Q: What does optB88-vdW//rev-vdW-DF2 give for adsorbed Mo(c-CCHCHCHCHCH)(C₆H₆) on Mo(110) (remark: the same calculation in rev-vdW-DF2 missed its lab check)?
A: The formation energy (against Mo(s), CH4(g) and H2(g)) is 9.50 eV.

Task: estimate the RPBE//rev-vdW-DF2 result for SiHOCH₃(ads) → SiOCH₃(ads) + H(ads) on Si-terminated TaSi₂(101̄2) (remark: not checked against measurements; the surface itself rearranges).
Answer: reaction energy (each species adsorbed separately) -0.20 eV

Q: What does LC-ωPBE-D3(BJ)/SMD//B3LYP-D4 give for the aqueous cleavage of the Si-O bond of Si(OSiH3)3-OH (a cluster model of SiO2) by H2O2 (keeping its O-O bond) (3 further explicit waters, etchant at 1 mol/L, associative path) (remark: this method missed its lab check)?
A: The Gibbs energy barrier at 25 °C (largest rise from the reactants or any minimum reached first) is 86.9 kJ/mol and the log10 of the Eyring rate per bond in s⁻¹ (25 °C, 1 mol/L of etchant) is -2.4.

Q: What does a collision-limit estimate on CCSD(T)//PBE0-D3(BJ) give for the gas-phase reaction [SiF2]2 → 2 SiF2 (remark: not checked against measurements; at the collision or kT/h limit)?
A: The log10 of an upper bound on the high-pressure rate constant in s⁻¹ (200 °C) is 13.0 and the log10 of an upper bound on the high-pressure rate constant in s⁻¹ (300 °C) is 13.1.

Q: What does RPBE on r2SCAN+rVV10 geometries give for single Au atom on freestanding 1H-phase MoS₂ monolayer with both S atoms removed from each of two neighbouring columns (remark: the same calculation in r2SCAN+rVV10 missed its lab check)?
A: The binding energy (at its deepest site, against the free atom, positive if bound) is 2.22 eV, the energy relative to the free atom (at the transition state for passing through) is 0.54 eV, the energy relative to an adatom on the pristine sheet (at its deepest site) is -1.89 eV and the energy relative to an adatom on the pristine sheet (at the transition state for passing through) is 0.87 eV.

Task: estimate the r2SCAN on r2SCAN+rVV10 geometries result for a surface Ni atom (bonded to 8 Al and 6 Ni; 2.1 Å below the surface's top heavy atom; one of 8 alike) of bare NiAl(110).
Answer: Bader charge of Ni (ground state) -1.69 e and Bader charge of Ni (with the core hole, counting its charge) -0.78 e

Q: What does rev-vdW-DF2 give for Hf(NH3)CpCl adsorbed on Hf/N-terminated HfN(100) (remark: the program warned about an electronic state)?
A: The longest C-C bond length within the adsorbate is 1.47 Å, the Hf-Cl bond length within the adsorbate is 2.59 Å and the Hf-N bond length within the adsorbate is 2.42 Å.

Task: estimate the binary-encounter-Bethe (BEB) theory on Hartree-Fock orbitals with an ωB97M-V threshold result for gaseous SiMeF3 (name: trifluoro(methyl)silane) (remark: not checked against measurements).
Answer: electron-impact ionization rate coefficient (Maxwellian electrons, kT = 2 eV) 2.3e-17 m³/s, electron-impact ionization rate coefficient (Maxwellian electrons, kT = 3 eV) 3.5e-16 m³/s, electron-impact ionization rate coefficient (Maxwellian electrons, kT = 5 eV) 3.9e-15 m³/s and electron-impact ionization rate coefficient (Maxwellian electrons, kT = 10 eV) 3.2e-14 m³/s

Task: estimate the RPBE on rescaled rev-vdW-DF2 geometries result for substitutional Ge at the Cu site 3.5 Å below the Al-terminated θ-CuAl₂(001) surface (remark: the same calculation in rev-vdW-DF2 missed its lab check on pure metals).
Answer: substitution energy (Ge taken from solid Ge, Cu returned to solid Cu) 1.23 eV

Q: What does r²SCAN give for ScAg4 (I4/m) (r2SCAN structure)?
A: The mean Fermi velocity is 6.45 ×10⁵ m/s.

Task: estimate the RPBE//rev-vdW-DF2 result for the reaction TaCp(CO)* → Ta(CO)* + (Cp)* on Al-terminated Al3Ta(110) (remark: only an estimate, as no saddle converged).
Answer: activation barrier from the adsorbed reactant 2.53 eV

Q: What does rev-vdW-DF2 give for *Si₃H₈ decomposition to *SiH₃SiH₂ + *SiH₃ over the Ni/Si-terminated (010) facet of NiSi (lattice constants b < a < c) (remark: not checked against measurements; an adsorbate has partly split; a pose with a barely broken bond is lower)?
A: The reaction energy (each species adsorbed separately) is -0.66 eV.

Q: What does transition-state theory on HSE06-D3(BJ)//r2SCAN+rVV10 give for the reaction [C6H6N]* + MoCl5 → Cl* + [C6H6N]MoCl4 at a full inhibitor layer of aniline (bound by aniline + OH* → C6H6N* + H2O; 4.5 per nm²) on amorphous Al₂O₃ surface with an OH density of 7.2 nm⁻² (1.11 nm² cell, gas at 10 Pa) (remark: not checked against measurements; a higher saddle may lie on the way; from a constrained structure, not a true saddle; its electronic state is in doubt; one patch of a glass that a learned potential made; the constraint may raise the top; the slab has a lower form; with estimated vibrations)?
A: The Arrhenius activation energy of the reaction from the adsorbed state (400 °C) is 2.30 eV and the log10 of the rate constant of the reaction from the adsorbed state in s⁻¹ (400 °C) is -6.9.

Task: estimate the GGA-PBEsol result for a 6-atom Ru nanocluster on a bare rutile TiO₂(110) support (lowest form found, unreacted with the surface) (remark: the same calculation in r2SCAN+rVV10 missed its lab check; depends on the slab's thickness).
Answer: binding energy per atom against isolated adatoms (positive if bound) 2.17 eV, energy to detach one atom as an isolated adatom 3.35 eV, energy per atom relative to the bulk metal 2.29 eV, binding energy per atom against free atoms (positive if bound) 5.48 eV, energy to split into adsorbed clusters of 4 and 2 atoms 3.66 eV and energy to split into adsorbed clusters of 3 and 3 atoms 5.05 eV

Q: What does DD-RSH-CAM give for a Pd interstitial in wurtzite GaN (remark: a lower state may be missing; a charge may not be stable; this method missed its lab check on levels)?
A: The emission width at 300 K (electron capture at charge +1) is 0.58 eV.

Q: What does HSE06 (partly with r2SCAN force constants) + T-matrix and Boltzmann transport give for aluminum vacancies in zinc-blende AlAs (charge -3, no free-carrier scattering) (remark: the same calculation in r2SCAN missed its lab check on dopants that give free carriers; the defect's scattering is probably a little low; the change in the bonds probably reaches beyond the atoms calculated; a lower structure may have been missed; this charge state may not be the stable one)?
A: The threshold defect concentration (lowering the lattice thermal conductivity at 300 K by 10%) is 1.7e+18 cm⁻³ and the threshold defect concentration (lowering the lattice thermal conductivity at 300 K by 50%) is 2.6e+19 cm⁻³.

Q: What does HSE06+rVV10 on r2SCAN+rVV10 geometries give for W single atom on free-standing 1L 1H-MoS₂ with an opposite-face S divacancy at minimum separation, at 4% biaxial tensile strain (remark: not checked against measurements; assumes that the spin changes freely)?
A: The barrier to pass through the sheet from where it lands is 1.67 eV.

Q: What does r2SCAN+rVV10 with PBEsol's Born charges and ε∞ give for anatase TiO2 with 2 Ga for Ti and 1 O vacancy in 12 formula units (lowest arrangement found, stress-free, space group C2/m, the ideal anatase cell's axes a ≤ b, single domain at 0 K and fixed strain) (remark: this method missed its lab check)?
A: The mean static permittivity is 31.6, the static permittivity along a is 34.2, the static permittivity along b is 39.1 and the static permittivity along c is 21.4.

Q: What does a collision-limit estimate on ωB97M-V//PBE0-D3(BJ) give for the gas-phase reaction TaCl4(Me-amd) → TaCl4 + Me-amd (Me-amd: N,N'-dimethylacetamidinato) (remark: not checked against measurements; unsure, as CCSD(T) disagrees)?
A: The log10 of an upper bound on the high-pressure rate constant in s⁻¹ (200 °C) is -21.8, the log10 of an upper bound on the high-pressure rate constant in s⁻¹ (300 °C) is -14.5 and the log10 of an upper bound on the high-pressure rate constant in s⁻¹ (400 °C) is -9.4.

Task: estimate the DD-PBE0 on HSE06 geometries result for a S atom occupying an O lattice site in monoclinic HfO₂ (P2₁/c, No. 14) (charge +1, spin 1/2, on the O site with 3 Hf at a mean 2.08 Å, about C1 symmetry, nucleus: S with 2 O at 2.35 to 2.58 Å and 4 Hf at 2.43 to 2.89 Å, part of the defect and with the most spin) (remark: this charge is never the stable one; the isotropic part lacks core polarization).
Answer: isotropic ³³S hyperfine coupling a 24.4 MHz and axial ³³S hyperfine coupling b (A∥ = a + 2b) 58.7 MHz

Task: estimate the r2SCAN with spin–orbit coupling + Boltzmann transport with a constant mean free path result for YAuIn (P6̄2m, No. 189) (r2SCAN structure) (remark: the same calculation in r2SCAN missed its lab check; so anisotropic that a polycrystal's value can lie far from the mean).
Answer: ordinary weak-field Hall coefficient at 295 K (negative if electron-like) (field along a) 3.30 ×10⁻¹⁰ m³/C, ordinary weak-field Hall coefficient at 295 K (negative if electron-like) (field along c) 52.9 ×10⁻¹⁰ m³/C and ordinary weak-field Hall coefficient at 295 K (negative if electron-like) (averaged over directions) 19.8 ×10⁻¹⁰ m³/C

Q: What does HSE06 on r2SCAN geometries give for an O atom (bonded to 2 In and 2 Zn; 3.22 Å from the defect) at interstitial H (charge -1; as H on metal; nearest metals In at 1.8 Å, In at 2.3 Å, Zn at 2.4 Å, Zn at 3.0 Å and Zn at 3.1 Å) in amorphous InGaZnO_x (In/Ga/Zn molar ratio 2/1/1) (remark: such values missed their lab check; a learned potential made the glass; usually not the lowest form at this charge; the sign means little, as η is near 1)?
A: The quadrupole coupling C_Q of ¹⁷O is -1.78 MHz.

Q: What does r2SCAN ΔSCF on r2SCAN+rVV10 geometries give for a C atom (in C2H5; bonded to 2 H and C, and to 3 Ru of the surface; one of 2 alike) of the adsorbed product of the step ZnEt* → Zn* + Et* (earlier: ZnEt2 dissociates at its bond to Et) on uncovered (0001) face of ruthenium (coverage 0.99 per nm²) (remark: its lab check passed, but had no case like this; the product may have lower forms)?
A: The core-level C 1s binding energy (from the Fermi level, calibrated to one measured line) is 284.43 eV.

Q: What does PBE0-D3(BJ)//ωB97X-D3(BJ) give for gaseous ZrFCl2⁻ (singlet, anion of: dichlorofluorozirconium) (remark: a ground state's spin is unsure)?
A: The electronic energy of the triplet relative to the singlet is 0.02 eV.